Relaxed structures from a DFT study of OH2 on Se's site in free-standing monolayer 2H-WSe2

They can include metastable forms and reference structures, such as a clean host or a free molecule. Learned potentials proposed many of the starting structures, and made any amorphous part.

A slab (H2OSe71W36, charge -2), relaxed in HSE06:
110
Lattice="19.7233 0 0 -9.8616 17.0809 0 0 0 19" pbc="T T F"
Se 16.314 1.847 7.501
Se -0.064 1.936 7.467
Se 6.572 1.891 7.619
Se 9.84 1.891 7.614
Se 13.098 1.881 7.589
Se -1.63 4.806 7.552
Se 8.211 4.76 7.641
Se 11.486 4.757 7.608
Se 14.774 4.766 7.578
Se -3.283 7.612 7.623
Se 9.85 7.616 7.649
Se 13.14 7.616 7.626
Se -4.936 10.452 7.648
Se -0.001 13.268 7.649
Se -1.658 16.121 7.638
Se 1.63 16.109 7.623
Se 4.927 16.096 7.619
Se 3.254 1.949 7.727
Se 4.948 4.782 7.657
Se 0.026 7.564 7.663
Se 3.288 7.584 7.676
Se 6.568 7.62 7.673
Se -1.635 10.43 7.653
Se 1.65 10.419 7.679
Se 4.934 10.445 7.687
Se 8.205 10.457 7.684
Se 11.495 10.46 7.667
Se -6.58 13.3 7.653
Se -3.296 13.285 7.655
Se 3.293 13.27 7.669
Se 6.594 13.305 7.679
Se 9.843 13.286 7.689
Se -4.963 16.145 7.657
Se 1.688 4.63 7.751
Se -8.287 16.161 7.761
Se 8.354 16.199 7.785
W 17.936 2.821 9.103
W 14.752 2.848 9.22
W 16.433 5.687 9.245
W 3.301 0.01 9.349
W 6.57 0.002 9.302
W 16.385 0.042 9.262
W 8.213 2.839 9.286
W 11.486 2.849 9.262
W 5.02 2.905 9.31
W -0.005 5.654 9.303
W 6.586 5.714 9.32
W 9.866 5.703 9.291
W 13.141 5.699 9.26
W -4.93 8.541 9.292
W -1.637 8.524 9.304
W 1.645 8.52 9.341
W 4.919 8.548 9.347
W 11.505 8.545 9.306
W 8.218 8.552 9.33
W -6.567 11.402 9.319
W -3.285 11.379 9.31
W -0.002 11.379 9.321
W 3.283 11.383 9.339
W 9.853 11.392 9.343
W -4.935 14.242 9.32
W -1.643 14.227 9.305
W 1.635 14.229 9.307
W 4.934 14.238 9.324
W 11.5 14.164 9.346
W -0.004 17.078 9.283
W 3.276 17.069 9.269
W 0.116 0.367 9.421
W 1.456 2.63 9.38
W 3.346 5.713 9.355
W 6.564 11.411 9.351
W 8.223 14.209 9.37
H -0.989 1.84 10.202
Se 9.864 1.899 10.937
Se 13.136 1.904 10.908
Se 16.383 1.923 10.886
Se -1.664 4.645 10.879
Se 11.514 4.741 10.93
Se 14.786 4.735 10.898
Se -3.289 7.556 10.939
Se 13.155 7.578 10.945
Se 1.641 16.141 10.947
Se 8.269 16.26 10.946
Se 3.372 1.944 10.97
Se 6.601 1.894 10.975
Se 1.636 4.642 10.954
Se 8.239 4.741 10.955
Se 4.977 4.76 10.999
Se -0.013 7.542 10.975
Se 3.282 7.592 11.024
Se 6.583 7.601 10.993
Se 9.872 7.587 10.969
Se -4.926 10.426 10.966
Se -1.647 10.418 10.971
Se 1.632 10.429 10.992
Se 4.925 10.447 11.007
Se 8.213 10.44 11.002
Se 11.516 10.432 10.98
Se -6.555 13.282 11.003
Se -3.284 13.282 10.968
Se -0.004 13.285 10.973
Se 3.278 13.297 10.98
Se 6.56 13.311 11.024
Se 9.86 13.273 11.022
Se -8.215 16.106 10.991
Se -4.922 16.141 10.987
Se -1.64 16.134 10.953
Se 4.926 16.161 10.95
O 0.711 1.621 11.122
H -0.014 2.097 11.533

A slab (H2OSe71W36, charge -1, net moment 1 μB), relaxed in HSE06:
110
Lattice="19.7233 0 0 -9.8616 17.0809 0 0 0 19" pbc="T T F"
Se 16.318 1.849 7.564
Se 13.101 1.882 7.649
Se -1.636 4.804 7.621
Se 14.773 4.767 7.647
Se 3.291 1.899 7.733
Se 6.576 1.888 7.691
Se 9.844 1.887 7.671
Se 0.001 1.974 7.651
Se 4.925 4.759 7.718
Se 8.206 4.755 7.696
Se 11.485 4.755 7.669
Se -3.288 7.612 7.685
Se 0.017 7.568 7.73
Se 3.288 7.58 7.743
Se 6.567 7.604 7.728
Se 9.85 7.611 7.708
Se 13.138 7.614 7.688
Se -4.936 10.446 7.711
Se -1.636 10.427 7.714
Se 1.651 10.419 7.732
Se 4.938 10.44 7.743
Se 8.211 10.451 7.74
Se 11.496 10.455 7.726
Se -6.578 13.291 7.716
Se -3.29 13.275 7.713
Se 0.003 13.263 7.708
Se 3.296 13.266 7.724
Se 6.596 13.299 7.732
Se -4.941 16.124 7.711
Se -1.648 16.112 7.692
Se 1.635 16.106 7.681
Se 4.931 16.097 7.68
Se 1.672 4.691 7.76
Se 9.855 13.288 7.751
Se -8.271 16.158 7.813
Se 8.346 16.189 7.826
W 17.914 2.833 9.18
W 16.394 0.04 9.323
W 8.222 2.843 9.344
W 11.486 2.846 9.322
W 14.753 2.844 9.284
W 9.859 5.698 9.35
W 13.136 5.698 9.324
W 16.432 5.695 9.313
W 0 17.073 9.341
W 3.278 17.069 9.328
W 3.319 0.001 9.4
W 1.654 2.779 9.432
W 4.966 2.856 9.367
W 0.002 5.652 9.373
W 3.298 5.685 9.409
W 6.576 5.697 9.376
W -1.646 8.524 9.369
W 1.643 8.525 9.399
W 4.929 8.539 9.401
W 8.215 8.544 9.387
W 11.503 8.543 9.367
W 14.792 8.537 9.356
W -6.568 11.396 9.382
W -3.283 11.375 9.372
W 0.002 11.374 9.381
W 3.285 11.378 9.395
W 6.571 11.406 9.405
W 9.858 11.389 9.402
W -4.928 14.23 9.38
W -1.638 14.223 9.364
W 1.64 14.225 9.364
W 4.938 14.233 9.38
W 8.222 14.208 9.424
W 11.513 14.179 9.409
W -3.279 17.07 9.358
W 0.103 0.288 9.481
H -1.024 1.793 10.235
O 0.717 1.715 11.031
Se 6.605 1.89 11.016
Se 9.867 1.893 10.998
Se 13.135 1.901 10.971
Se 16.376 1.917 10.959
Se -1.67 4.648 10.952
Se 4.954 4.738 11.049
Se 8.231 4.736 11.016
Se 11.508 4.737 10.992
Se 14.782 4.735 10.961
Se -3.293 7.559 11.011
Se -0.015 7.553 11.036
Se 6.581 7.586 11.049
Se 9.868 7.583 11.028
Se 13.15 7.576 11.01
Se -4.926 10.423 11.03
Se -1.645 10.419 11.035
Se 11.514 10.429 11.043
Se -3.277 13.275 11.03
Se 0.001 13.281 11.031
Se 3.283 13.292 11.037
Se -4.904 16.125 11.044
Se -1.631 16.127 11.015
Se 1.646 16.137 11.005
Se 4.928 16.156 11.006
Se 8.259 16.242 11.016
Se 3.391 1.896 11.05
Se 1.636 4.701 11.056
Se 3.286 7.585 11.066
Se 1.637 10.429 11.054
Se 4.93 10.441 11.061
Se 8.215 10.434 11.059
Se -6.551 13.275 11.064
Se 6.562 13.305 11.079
Se 9.865 13.276 11.079
Se -8.194 16.117 11.056
H 0.001 2.21 11.436

A slab (H2OSe71W36, charge +2), relaxed in rev-vdW-DF2:
110
Lattice="19.8263 0 0 -9.9132 17.1701 0 0 0 19" pbc="T T F"
Se 0.031 1.925 7.567
Se 16.489 1.946 7.648
Se 8.278 16.168 7.649
Se 3.323 1.925 7.658
Se 6.613 1.916 7.701
Se 9.91 1.914 7.709
Se 13.207 1.917 7.7
Se -1.67 4.776 7.653
Se 1.676 4.777 7.658
Se 4.966 4.775 7.702
Se 8.263 4.773 7.711
Se 11.56 4.775 7.712
Se 14.857 4.782 7.701
Se -3.311 7.629 7.704
Se 0.002 7.632 7.691
Se 3.313 7.63 7.701
Se 6.613 7.631 7.712
Se 9.912 7.631 7.716
Se 13.212 7.634 7.711
Se -4.96 10.491 7.712
Se -1.654 10.492 7.704
Se 1.655 10.491 7.704
Se 4.96 10.487 7.709
Se 8.263 10.486 7.712
Se 11.565 10.487 7.711
Se -6.614 13.35 7.704
Se 6.611 13.341 7.7
Se 9.918 13.337 7.701
Se -3.307 13.354 7.705
Se 0.001 13.355 7.705
Se 3.308 13.353 7.704
Se -8.264 16.197 7.654
Se -4.955 16.217 7.691
Se -1.652 16.22 7.704
Se 1.653 16.22 7.704
Se 4.955 16.215 7.685
W 0.026 0.023 9.305
W 3.276 0.016 9.347
W 16.532 0.006 9.35
H 18.176 0.959 9.253
W -1.619 2.873 9.305
W 1.645 2.857 9.301
W -0.001 5.69 9.347
W 6.602 0.009 9.381
W 9.914 0.005 9.388
W 13.23 0.009 9.38
W 4.946 2.862 9.379
W 8.256 2.866 9.393
W 11.565 2.866 9.392
W 14.867 2.871 9.379
W -3.296 5.707 9.379
W 3.299 5.714 9.379
W 6.61 5.724 9.394
W 9.911 5.724 9.399
W 13.214 5.727 9.394
W -1.652 8.575 9.381
W 1.657 8.574 9.381
W 4.958 8.579 9.393
W 8.261 8.583 9.399
W 11.564 8.584 9.399
W 14.867 8.579 9.393
W -3.306 11.446 9.39
W 0.001 11.443 9.386
W 3.309 11.445 9.388
W 6.612 11.445 9.393
W 9.914 11.442 9.394
W 13.211 11.448 9.394
W -8.271 14.323 9.379
W -4.966 14.314 9.381
W -1.655 14.311 9.386
W 1.657 14.311 9.385
W 4.97 14.314 9.38
W 8.268 14.301 9.379
O 0.035 1.929 10.453
Se 3.251 1.914 11.033
Se 16.554 1.931 11.044
Se -1.624 4.724 11.041
Se 1.631 4.72 11.033
Se 0.002 7.599 11.048
Se -4.983 16.234 11.048
Se 8.298 16.233 11.044
Se -8.286 16.264 11.04
Se 6.595 1.91 11.068
Se 9.911 1.909 11.074
Se 13.224 1.91 11.069
Se 4.949 4.765 11.067
Se 8.258 4.769 11.081
Se 11.565 4.77 11.08
Se 14.873 4.772 11.068
Se -3.297 7.617 11.066
Se 3.299 7.618 11.069
Se 6.606 7.629 11.081
Se 9.912 7.631 11.083
Se 13.218 7.631 11.081
Se -4.956 10.493 11.074
Se -1.65 10.485 11.067
Se 1.652 10.484 11.066
Se 4.956 10.49 11.074
Se 8.261 10.492 11.08
Se 11.566 10.493 11.082
Se -6.617 13.368 11.066
Se -3.311 13.36 11.067
Se 0.001 13.355 11.067
Se 3.313 13.359 11.065
Se 6.614 13.359 11.069
Se 9.917 13.357 11.068
Se -1.659 16.221 11.066
Se 1.661 16.221 11.065
Se 4.98 16.23 11.056
H 0.046 1.936 11.433

A slab (H2OSe71W36, charge +1, net moment 1 μB), relaxed in rev-vdW-DF2:
110
Lattice="19.8263 0 0 -9.9132 17.1701 0 0 0 19" pbc="T T F"
Se -0.005 1.89 7.582
Se 16.451 1.961 7.638
Se -1.678 4.772 7.65
Se -8.213 16.159 7.599
Se 3.311 1.909 7.666
Se 6.605 1.911 7.707
Se 9.902 1.913 7.717
Se 13.193 1.921 7.707
Se 1.662 4.753 7.665
Se 4.955 4.767 7.71
Se 8.254 4.773 7.72
Se 11.55 4.778 7.719
Se 14.843 4.792 7.705
Se -3.313 7.627 7.707
Se 0 7.624 7.695
Se 3.308 7.623 7.705
Se 6.607 7.63 7.718
Se 9.906 7.633 7.723
Se 13.206 7.638 7.718
Se -4.954 10.486 7.714
Se -1.649 10.487 7.707
Se 1.658 10.489 7.707
Se 4.962 10.49 7.714
Se 8.263 10.492 7.719
Se 11.566 10.488 7.715
Se -6.6 13.337 7.71
Se -3.295 13.346 7.705
Se 9.925 13.345 7.702
Se 0.008 13.352 7.709
Se 3.313 13.356 7.709
Se 6.62 13.356 7.703
Se -4.94 16.207 7.695
Se -1.644 16.214 7.707
Se 1.655 16.221 7.71
Se 4.958 16.223 7.685
Se 8.281 16.204 7.667
W 16.509 0.05 9.35
H 18.132 1 9.259
W 1.622 2.833 9.306
W 18.154 2.878 9.309
W -0.011 5.682 9.349
W -9.749 17.122 9.297
W -6.636 17.155 9.347
W 6.612 0 9.383
W 9.914 0.002 9.394
W 13.229 0.009 9.385
W 4.935 2.851 9.383
W 8.247 2.864 9.399
W 11.553 2.87 9.399
W 14.849 2.885 9.383
W 3.286 5.706 9.381
W 6.6 5.722 9.4
W 9.903 5.726 9.405
W 13.203 5.733 9.4
W 16.526 5.709 9.381
W -1.652 8.571 9.383
W 1.654 8.572 9.383
W 4.953 8.579 9.396
W 8.255 8.586 9.403
W 11.559 8.588 9.404
W 14.868 8.579 9.397
W -3.299 11.441 9.392
W 0.006 11.439 9.389
W 3.31 11.445 9.391
W 9.921 11.449 9.396
W 13.22 11.438 9.397
W 6.612 11.454 9.394
W -8.249 14.333 9.38
W -4.949 14.302 9.383
W -1.648 14.306 9.389
W 1.661 14.311 9.389
W 4.972 14.324 9.381
W 8.281 14.312 9.373
O -0.011 1.93 10.44
Se 3.24 1.893 11.033
Se -1.634 4.724 11.049
Se 1.617 4.701 11.032
Se 0 7.593 11.047
Se -4.969 16.223 11.046
Se 8.325 16.264 11.012
Se 6.587 1.902 11.071
Se 9.902 1.907 11.079
Se 13.212 1.914 11.071
Se 16.518 1.945 11.061
Se 4.936 4.757 11.067
Se 8.247 4.768 11.085
Se 11.556 4.773 11.086
Se 14.864 4.782 11.071
Se -3.298 7.616 11.068
Se 3.293 7.612 11.069
Se 6.599 7.629 11.083
Se 9.905 7.635 11.087
Se 13.214 7.637 11.084
Se -4.949 10.489 11.077
Se -1.645 10.479 11.069
Se 1.655 10.482 11.068
Se 4.958 10.494 11.075
Se 8.261 10.502 11.079
Se 11.566 10.498 11.085
Se -6.605 13.358 11.064
Se -3.301 13.353 11.071
Se 0.008 13.351 11.069
Se 3.319 13.362 11.066
Se 6.626 13.377 11.064
Se 9.924 13.369 11.063
Se -8.234 16.232 11.097
Se -1.653 16.214 11.071
Se 1.663 16.221 11.069
Se 4.986 16.235 11.059
H 0.003 1.954 11.418

A slab (H2OSe71W36), relaxed in rev-vdW-DF2:
110
Lattice="19.8263 0 0 -9.9132 17.1701 0 0 0 19" pbc="T T F"
Se 13.176 1.894 7.54
Se 16.435 1.864 7.484
Se 11.536 4.777 7.549
Se 14.843 4.785 7.53
Se -1.657 4.865 7.485
Se -3.313 7.674 7.541
Se 13.196 7.653 7.55
Se 3.31 1.907 7.614
Se 6.61 1.906 7.578
Se 9.899 1.902 7.562
Se 4.936 4.771 7.62
Se 8.238 4.777 7.582
Se 0.021 7.619 7.606
Se 3.301 7.603 7.632
Se 6.592 7.635 7.613
Se 9.889 7.645 7.582
Se -4.959 10.508 7.562
Se -1.635 10.493 7.575
Se 1.669 10.48 7.61
Se 4.962 10.49 7.629
Se 8.25 10.506 7.613
Se 11.547 10.509 7.582
Se -3.29 13.349 7.57
Se 0.019 13.343 7.587
Se 3.324 13.346 7.61
Se -6.607 13.355 7.578
Se 6.632 13.373 7.632
Se 9.902 13.372 7.621
Se -8.258 16.213 7.615
Se -4.939 16.206 7.575
Se -1.641 16.206 7.57
Se 1.66 16.201 7.575
Se 4.977 16.204 7.605
Se -0.039 1.931 7.699
Se 1.656 4.693 7.651
Se 8.329 16.252 7.651
W 17.968 2.979 9.147
W 11.55 2.866 9.233
W 14.829 2.856 9.202
W 13.195 5.736 9.217
W -3.32 5.76 9.202
W 14.858 8.596 9.233
W 0.007 17.166 9.25
W 0.094 0.013 9.345
W 13.212 0.008 9.251
W 16.535 0.038 9.272
W 1.689 2.774 9.345
W 4.983 2.85 9.284
W 8.263 2.861 9.255
W -0.025 5.692 9.273
W 3.282 5.694 9.321
W 6.603 5.721 9.287
W 9.902 5.727 9.251
W -1.662 8.586 9.252
W 1.654 8.576 9.298
W 4.95 8.576 9.307
W 8.253 8.59 9.285
W 11.556 8.593 9.251
W -6.607 11.446 9.255
W -3.297 11.442 9.25
W 0.006 11.44 9.273
W 3.306 11.446 9.299
W 6.614 11.457 9.307
W 9.912 11.453 9.288
W -8.238 14.292 9.284
W -4.941 14.297 9.256
W -1.641 14.302 9.256
W 1.661 14.306 9.273
W 4.965 14.311 9.298
W 8.275 14.343 9.321
W -6.57 17.148 9.277
W -3.286 17.162 9.256
H -0.959 2.458 10.435
O 0.524 1.607 10.742
Se 6.646 1.892 10.948
Se 9.921 1.908 10.927
Se 13.203 1.926 10.915
Se 16.477 1.958 10.907
Se -1.718 4.782 10.907
Se 8.271 4.763 10.946
Se 11.565 4.774 10.915
Se 14.85 4.78 10.877
Se -3.327 7.633 10.915
Se -0.025 7.614 10.947
Se 9.919 7.628 10.943
Se 13.213 7.629 10.915
Se -4.953 10.486 10.928
Se -1.657 10.484 10.941
Se 11.576 10.488 10.946
Se -6.577 13.331 10.948
Se -3.29 13.342 10.936
Se 0.003 13.353 10.948
Se -4.915 16.192 10.947
Se -1.634 16.209 10.936
Se 1.657 16.225 10.941
Se 4.959 16.246 10.946
Se 3.4 1.87 10.984
Se 1.598 4.705 10.985
Se 4.964 4.756 10.977
Se 3.292 7.615 10.99
Se 6.613 7.625 10.975
Se 1.645 10.49 10.972
Se 4.957 10.493 10.983
Se 8.268 10.492 10.975
Se 3.303 13.363 10.972
Se 6.617 13.374 10.99
Se 9.929 13.355 10.977
Se -8.181 16.154 10.984
Se 8.29 16.297 10.985
H 1.044 1.307 11.516

A slab (H2OSe71W36, charge -1, net moment 1 μB), relaxed in rev-vdW-DF2:
110
Lattice="19.8263 0 0 -9.9132 17.1701 0 0 0 19" pbc="T T F"
Se 16.419 1.854 7.489
Se -1.658 4.885 7.49
Se 3.322 1.899 7.618
Se 6.61 1.903 7.597
Se 9.896 1.898 7.581
Se 13.168 1.893 7.559
Se 4.937 4.767 7.64
Se 8.238 4.775 7.604
Se 11.538 4.776 7.568
Se 14.846 4.783 7.563
Se 0.019 7.621 7.627
Se 6.591 7.633 7.631
Se 9.888 7.646 7.605
Se -3.316 7.682 7.559
Se 13.198 7.652 7.568
Se -4.957 10.512 7.581
Se -1.633 10.495 7.597
Se 1.671 10.48 7.63
Se 4.963 10.489 7.65
Se 8.251 10.507 7.631
Se 11.549 10.51 7.605
Se -3.288 13.348 7.586
Se 0.018 13.344 7.61
Se 3.325 13.345 7.63
Se -6.604 13.356 7.598
Se 9.905 13.373 7.64
Se -8.245 16.206 7.619
Se -4.936 16.205 7.599
Se -1.638 16.205 7.587
Se 1.66 16.199 7.597
Se 4.975 16.205 7.627
Se 1.649 4.689 7.677
Se 3.3 7.601 7.651
Se 6.633 13.373 7.651
Se 8.329 16.259 7.676
Se -0.076 1.952 7.768
W 14.826 2.831 9.224
W 17.876 3.033 9.179
W 13.189 5.74 9.237
W -3.3 5.777 9.224
W 13.209 0.009 9.272
W 16.526 0.046 9.294
W 4.978 2.841 9.303
W 8.263 2.854 9.274
W 11.543 2.867 9.252
W -0.039 5.697 9.294
W 3.285 5.694 9.338
W 6.601 5.721 9.306
W 9.907 5.724 9.27
W -1.664 8.588 9.272
W 1.654 8.578 9.317
W 4.952 8.573 9.326
W 8.247 8.593 9.303
W 11.562 8.59 9.27
W 14.854 8.602 9.252
W -6.602 11.449 9.274
W -3.296 11.446 9.269
W 0.01 11.439 9.293
W 3.306 11.446 9.319
W 6.617 11.457 9.326
W 9.911 11.455 9.306
W -8.233 14.3 9.303
W -4.933 14.29 9.275
W -1.646 14.305 9.275
W 1.664 14.303 9.293
W 4.963 14.31 9.317
W 8.277 14.34 9.338
W -6.573 17.15 9.296
W -3.277 17.159 9.275
W 0.004 17.163 9.269
W 1.728 2.759 9.357
W -9.789 17.157 9.357
H -1.012 2.491 10.425
O 0.509 1.615 10.71
Se 9.918 1.904 10.947
Se 13.194 1.925 10.939
Se 11.566 4.773 10.935
Se 14.851 4.78 10.887
Se -3.331 7.643 10.939
Se 13.215 7.629 10.936
Se -4.951 10.491 10.947
Se 3.408 1.861 11.018
Se 6.645 1.89 10.966
Se 16.451 1.946 10.953
Se 1.595 4.698 10.991
Se -1.721 4.812 10.953
Se 4.963 4.752 10.994
Se 8.27 4.761 10.961
Se -0.024 7.617 10.966
Se 3.292 7.612 11.008
Se 6.612 7.623 10.994
Se 9.917 7.629 10.957
Se -1.656 10.486 10.959
Se 1.647 10.49 10.992
Se 4.957 10.492 11
Se 8.269 10.494 10.994
Se 11.577 10.489 10.961
Se -6.575 13.333 10.966
Se -3.288 13.341 10.958
Se 0.001 13.354 10.964
Se 3.304 13.361 10.992
Se 6.619 13.375 11.008
Se 9.932 13.358 10.994
Se -8.169 16.15 11.017
Se -4.913 16.191 10.961
Se -1.632 16.209 10.958
Se 1.656 16.223 10.959
Se 4.956 16.244 10.966
Se 8.294 16.302 10.991
H 0.995 1.333 11.511

A slab (H2OSe71W36, charge -2), relaxed in rev-vdW-DF2:
110
Lattice="19.8263 0 0 -9.9132 17.1701 0 0 0 19" pbc="T T F"
Se -0.058 1.944 7.464
Se 16.408 1.858 7.499
Se 6.609 1.897 7.615
Se 9.893 1.902 7.616
Se 13.172 1.892 7.59
Se -1.634 4.821 7.554
Se 8.257 4.784 7.641
Se 11.551 4.781 7.611
Se 14.856 4.788 7.582
Se -3.298 7.646 7.627
Se 13.212 7.654 7.63
Se 0 13.335 7.648
Se -1.663 16.202 7.638
Se 1.641 16.192 7.622
Se 4.953 16.178 7.614
Se 3.281 1.951 7.719
Se 1.7 4.659 7.744
Se 4.972 4.802 7.656
Se 0.028 7.602 7.662
Se 3.307 7.626 7.669
Se 6.606 7.657 7.671
Se 9.904 7.655 7.651
Se -4.96 10.505 7.652
Se -1.643 10.482 7.654
Se 1.66 10.473 7.676
Se 4.962 10.498 7.685
Se 8.254 10.513 7.683
Se 11.557 10.515 7.668
Se 3.31 13.337 7.665
Se -6.611 13.372 7.653
Se -3.31 13.351 7.655
Se 6.628 13.372 7.67
Se 9.9 13.363 7.691
Se -8.315 16.245 7.75
Se -4.982 16.225 7.657
Se 8.393 16.28 7.777
W 18.04 2.823 9.123
W 14.836 2.859 9.242
W 6.609 0.001 9.322
W 16.47 0.039 9.278
W 5.048 2.909 9.328
W 8.253 2.853 9.306
W 11.551 2.863 9.283
W 0.001 5.68 9.321
W 6.62 5.74 9.337
W 9.921 5.732 9.312
W 13.214 5.727 9.284
W 16.527 5.709 9.269
W -4.952 8.582 9.315
W -1.643 8.566 9.325
W 8.262 8.598 9.349
W 11.568 8.59 9.328
W -3.299 11.438 9.331
W 0.001 11.438 9.34
W -6.602 11.466 9.341
W -4.956 14.314 9.341
W -1.648 14.3 9.325
W 1.645 14.301 9.325
W 4.962 14.309 9.34
W -0.001 17.165 9.302
W 3.297 17.157 9.287
W 3.323 0.009 9.367
W 0.115 0.348 9.434
W 1.481 2.651 9.392
W 3.36 5.749 9.37
W 1.658 8.564 9.358
W 4.944 8.589 9.363
W 3.302 11.441 9.356
W 6.601 11.473 9.367
W 9.909 11.456 9.363
W 8.255 14.287 9.384
W 11.57 14.252 9.366
H -1.006 1.774 10.208
Se 13.209 1.911 10.949
Se 16.476 1.926 10.929
Se -1.659 4.658 10.92
Se 14.868 4.756 10.941
Se 3.394 1.947 11.011
Se 6.637 1.9 11.017
Se 9.917 1.908 10.975
Se 1.652 4.667 10.99
Se 4.999 4.782 11.034
Se 8.282 4.766 10.996
Se 11.577 4.764 10.973
Se -3.3 7.59 10.982
Se -0.007 7.579 11.012
Se 6.619 7.638 11.03
Se 9.924 7.627 11.009
Se 13.226 7.617 10.988
Se -4.951 10.481 11.007
Se -1.652 10.47 11.011
Se 1.644 10.481 11.029
Se 4.954 10.499 11.042
Se 8.258 10.497 11.039
Se 11.576 10.489 11.022
Se -3.296 13.35 11.009
Se -6.587 13.356 11.046
Se -0.001 13.352 11.012
Se 3.297 13.364 11.017
Se -8.251 16.199 11.035
Se -4.943 16.224 11.027
Se -1.644 16.216 10.993
Se 1.654 16.224 10.985
Se 4.954 16.24 10.987
Se 8.31 16.339 10.982
Se 3.301 7.632 11.063
Se 6.593 13.379 11.063
Se 9.912 13.354 11.057
O 0.717 1.646 11.157
H -0.039 2.133 11.536
